DFT-r2SCAN run on AgBaO₈S₂ (C2/m, No. 12) finished: formation energy from the elements = -1.69 eV/atom
DFT-r2SCAN run on BaMg₂Sb₂ (P3̄m1, No. 164) finished: formation energy from the elements = -0.97 eV/atom
DFT-r2SCAN run on Al₄FeSi (I4/mcm, No. 140) finished: formation energy from the elements = -0.13 eV/atom
DFT-r2SCAN run on Ge₃Mn₅ (P6₃/mcm, No. 193) finished: formation energy from the elements = -0.19 eV/atom
DFT-r2SCAN run on AlCo₃Mn₂ (P3̄m1, No. 164) finished: formation energy from the elements = -0.27 eV/atom
DFT-r2SCAN run on Al₄W (Cm, No. 8) finished: formation energy from the elements = -0.15 eV/atom
DFT-r2SCAN run on GeZr₂ (P6̄2m, No. 189) finished: formation energy from the elements = -0.78 eV/atom
r2SCAN+U run on CaLaMnO₆Sb (Pc, No. 7) finished: formation energy from the elements = -2.74 eV/atom
DFT-r2SCAN run on BeHg₃Se₄ (I4̄2m, No. 121) finished: formation energy from the elements = -0.40 eV/atom
DFT-r2SCAN run on HgLa₃O (Pm3̄m, No. 221) finished: formation energy from the elements = -1.49 eV/atom
DFT-r2SCAN run on Au2S (Pn-3m) finished: formation energy from the elements = -0.11 eV/atom
r2SCAN+rVV10 run on Ba12Pt5Ag (C2/m) finished: formation energy from the elements = -0.58 eV/atom
DFT-HSE06 run on O₁₂Sb₅Y₃ (I4̄3m, No. 217) finished: formation energy from the elements = -2.27 eV/atom
DFT-r2SCAN run on NbScSi (P4/nmm, No. 129) finished: formation energy from the elements = -0.69 eV/atom
DFT-r2SCAN run on BaCu2SnSe4 (Ama2) finished: formation energy from the elements = -0.88 eV/atom
HSEsol run on defect chalcopyrite CdGa2Te4 (I-4) finished: formation energy from the elements = -0.46 eV/atom